Simulation summary

crystal	symmetry	functional	result	expt.
Y2TiSnO6	R-3	r2SCAN+rVV10	density 5.04 g/cm³; energy above competing phases 115 meV/atom; cohesive energy 6.65 eV/atom	-
Hg$_2$Pt$_3$Se$_2$	I2$_1$3, #199	r2SCAN	formation energy -0.14 eV per atom	-
MnGeSi$_2$N$_5$	Cm, #8	r2SCAN+rVV10	calculated band gap 0.75 eV	-
SiO$_2$	R$\bar{3}$m, #166	r2SCAN+U+rVV10	formation energy -3.05 eV per atom	SiO2 (α): formation enthalpy -910.86 kJ/mol (298 K)
MoIn$_2$O$_6$	P4$_2$/mnm, #136	r2SCAN	calculated band gap 1.34 eV	-
V$_2$SiO$_6$	Pnma, #62	r2SCAN+U	largest atomic moment 0.75 μB; magnetisation 0.00 T; lead of parallel spins over the best other order -16 meV per magnetic atom	-
Zr3C	P-3m1	r2SCAN	formation energy -0.44 eV per atom	-
Zn$_4$NiY	P$\bar{6}$m2, #187	r2SCAN	shear modulus 54 GPa; Young's modulus 137 GPa	-